compound; case; functional; remark; shortest pseudocubic lattice parameter [Å]; intermediate pseudocubic lattice constant [Å]; maximum pseudocubic lattice parameter [Å]
P21/c Hf0.25Zr0.75O2 with 6.25% of the cations replaced by Gd, charge-balanced by O vacancies at 1.56% site concentration; zero pressure, one Zr23Hf7Gd2O63 SQS; HSE06; not checked against measurements; 5.182; 5.205; 5.345
P21/c Hf0.5Zr0.5O2 with 18.8% of the cations replaced by Ho, charge-balanced by O vacancies at 4.69% site concentration; zero pressure, one Hf13Zr13Ho6O61 SQS; r2SCAN; not checked against measurements; 5.203; 5.227; 5.350
polar orthorhombic (Pca21) HfO2 with Sc on 12.5% of the cation sites and compensating vacancies on 3.12% of the O sites; clamped to the polar phase's (111) plane at 0% biaxial strain, in its own lowest orientation, one quasi-random Hf28Sc4O62 cell; r2SCAN+rVV10; not checked against measurements; 5.035; 5.066; 5.198
La-doped tetragonal HfO2 (P42/nmc) with 12.5% cation-site substitution and 3.12% of O sites vacant for charge compensation, the dopants filling adjacent cation planes one by one normal to the polar-phase a axis; σ = 0, Hf28La4O62 supercell; HSE06; "not checked against measurements; the tetragonal cell is distorted, and is tetragonal only on average"; 5.133; 5.181; 5.201